[GGA-PBEsol] orthorhombic Ba2SrAu (Pmmn): V/N = 44 Å³ per atom
[BEEF-vdW] WCo2Ni (P4/mmm): V/N = 12 Å³ per atom
[r²SCAN] Ag2CuAu9 (C2/m), +1.5% biaxial strain in the (100) plane: V/N = 17 Å³ per atom
[SG4] trigonal Zr3TaSi2 (P-3m1): V/N = 18 Å³ per atom
[GGA-PBEsol] rhombohedral In3Ga2AsSb4 (R3m): V/N = 31 Å³ per atom
[HSE] trigonal SrRhO6Br (P312): V/N = 13 Å³ per atom
[MACE-MPA-0 (machine-learned potential)] orthorhombic Au4CoGa (Cmmm): V/N = 16 Å³ per atom
[r²SCAN] trigonal MgCd2F6 (P-31m): V/N = 13 Å³ per atom